Simulation summary

We ran r2SCAN meta-GGA on a neutral V vacancy in TaVMoRu (P4mm) (32-atom cell) and found that its D(E) averaged from about 0.4 eV below to about 0.4 eV above EF is 0.593 states/eV per atom.
We ran r2SCAN meta-GGA on Sc8Te3Se9 (C2) and found that its formation energy from the elements is -1.83 eV/atom.
We ran HISS on the (11-20) surface of ilmenite-type ZnSiO3 (R-3) (9.5 Å film) and found that its electron affinity is 3.16 eV.
When the (100) surface of Co4Ni3 (Immm) (4.9 Å film) is calculated with r2SCAN+rVV10, the total magnetic moment per atom is 1.45 μB per atom.
When a slab model of the (100) surface of Mo₆WTa₂ (thickness ≈ 12 Å, indices referred to the ordered cell) is calculated with N12, the D(E) averaged from about 0.2 eV below to about 0.2 eV above EF is 0.671 states/eV per atom.
We ran DFT (PBEsol) on zincblende BP and found that its calculated bandgap is 1.11 eV. Experimentally, it has a band gap of 2.0 eV (298 K).
We ran optPBE-vdW on a neutral Hf vacancy in LaHfNO2 (I212121) (30-atom cell, from the pure elements) (remark: doubtful: it includes the strain energy of another functional's geometry) and found that its E_form is 12.72 eV.
We ran DFT (PBEsol) on In₂Sc₄Lu₃YN₁₀ (C2, #5) and found that its formation energy from the elements is -1.55 eV/atom.
When the (110) surface of CoCu3Al (I4mm) (3.8 Å film) is calculated with PBEsol+DMFT, the long-time d-shell moment in the paramagnet (maximum over sites) is 1.447 Bohr magnetons, the maximum short-time (τ = 0) d-shell moment is 1.794 Bohr magnetons and the quasiparticle mass enhancement is 5.427.
We ran HSE06 hybrid DFT on Al₄GaInP₆ (P1, #1) and found that its compression modulus is 87 GPa.
When a 2D form of Sb₂SSeTe (C2/m, #12) (2 monolayers) is calculated with HSE06+D3(BJ), the calculated bandgap is 0.57 eV.
We ran HSE06+D3(BJ) on a 2D form of LuHCl (R-3m, #166) (1-layer slab) and found that its D(E) averaged from about 0.2 eV below to about 0.2 eV above EF is 0.113 states/eV per atom.
When NbFePbBaO₆ (F-43m, #216) is calculated with HSE06 hybrid DFT, the highest spin magnetic moment among all atomic sites is 4.234 Bohr magnetons and the excess enthalpy over a mechanical mixture of Fm-3m Ba₂FeNbO₆ and Fm-3m Pb₂FeNbO₆ is 0.559 meV per atom.
When Al2B3As3Sb2 (Imm2) is calculated with OFR2, the calculated bandgap is 0.00 eV.
When a (110) slab of AgYLaCa (P4mm, #99) (slab thickness = 10.2 Å) is calculated with r2SCAN+D3(BJ)-ATM, the E_vac − EF is 2.93 eV.
When neutral In on the Ni site (next to 4 In and 8 Ni) in GaInNi₆ (P4/mmm, #123) (32-atom supercell, elemental reference states) is calculated with r2SCAN meta-GGA, the E_form is 0.89 eV.
We ran DFT (PBEsol) on FeMnSc₂CGe₂ (Cm, #8) and found that its total magnetic moment per atom is 0.18 μB per atom.
We ran r2SCAN+SOC on Nb incorporated on the Ta sublattice in MoTaZr₂C₄ (P1, #1) (on 1 of 4 sublattice sites) (remark: doubtful: it includes the strain energy of another functional's geometry) and found that its ΔE_sub is 0.08 eV.
We ran r2SCAN meta-GGA on a (11-20) slab of CuCoLa₂O₆ (R-3, #148) (slab thickness = 5.5 Å) and found that its mean nearest-neighbour (NN) spacing is 1.941 angstrom, its film thickness measured between the outermost atomic centers is 4.854 angstrom and its smallest interatomic separation is 1.715 angstrom.
We ran SevenNet-l3i5 (machine-learned potential) on InZnRhZr (F-43m, #216) and found that its G_VRH is 22.75 GPa, its VRH-averaged elastic modulus E is 64.40 GPa, its elastic constant C11 is 136.4 GPa, its elastic constant C12 is 122.0 GPa, its elastic constant C44 is 46.67 GPa and its VRH Poisson's ratio is 0.415.
When Fe₂SrSe₄ (I4/m, #87) is calculated with r2SCAN meta-GGA, the D(E) averaged from about 0.4 eV below to about 0.4 eV above EF is 0.487 states/eV per atom, the spin polarization P close to the Fermi level is 56.75 % and the highest spin magnetic moment among all atomic sites is 2.839 Bohr magnetons.
When Co incorporated on the Ru sublattice in FeSi-type RuGe (on 1 of 16 sublattice sites) is calculated with r2SCAN meta-GGA (remark: doubtful: the moment doesn't fit the electron count, so bands are partly filled on this k-mesh), the net spin magnetization integrated over the cell is 1.522 Bohr magnetons and the highest spin magnetic moment among all atomic sites is 1.403 Bohr magnetons.
We ran HSE06 hybrid DFT on a slab model of the (11-20) surface of In₄P₃As (t_film ≈ 10 Å, surface ∥ parent {110}_cubic) and found that its calculated Eg (direct) is 1.737 eV.
When Cd incorporated on the As sublattice in luzonite Cu₃AsS₄ (on 1 of 4 sublattice sites) is calculated with r2SCAN+SOC, the D(E) averaged from about 0.4 eV below to about 0.4 eV above EF is 0.433 states/eV per atom.
We ran optB88-vdW on Al₂CoS₄ (I4₁/amd, #141) (remark: not the ground state) and found that its calculated E_LUMO − E_HOMO is 0.098 eV.
We ran PET-OMAD-S (machine-learned potential) on Sc5SeS5 (C2/m) and found that its formation energy from the elements is -1.97 eV/atom.
When a neutral Mg monovacancy (6-fold site) in Mg₂SiGeO₆ (P1, #1) (30-atom supercell, elemental reference states) is calculated with DFT (PBEsol), the E_form is 5.28 eV.
We ran DFT (PBEsol) on Zr4RhGa (I422) and found that its D(E) averaged from about 0.2 eV below to about 0.2 eV above EF is 0.876 states/eV per atom, its G_VRH is 36.99 GPa, its VRH-averaged elastic modulus E is 101.4 GPa, its elastic constant C11 is 190.6 GPa, its elastic constant C12 is 109.2 GPa and its elastic constant C13 is 97.87 GPa.
We ran optB88-vdW on a (100) slab of tetragonal ReCaBa₂O₆ (slab thickness = 8.8 Å) (remark: doubtful: it includes the strain energy of another functional's geometry) and found that its surface energy per unit area is 1.26 J/m^2.
We ran PET-OMAD-S (machine-learned potential) on neutral Se on the S site (site 3 of 3) in Pt₅S₃Se₆Te (P3m1, #156) (45-atom supercell, elemental reference states) (remark: doubtful: it includes the strain energy of another functional's geometry) and found that its E_form is -0.08 eV.
We ran BLYP on the (101) surface of Hf4SiP (P4/mcc) (10.1 Å film) (remark: doubtful: it includes the strain energy of another functional's geometry) and found that its surface energy per unit area is 1.59 J/m^2.
When Sc4AsS3 (I4/mmm) is calculated with r2SCAN meta-GGA, the cell volume per atom is 18.4 Å³ per atom.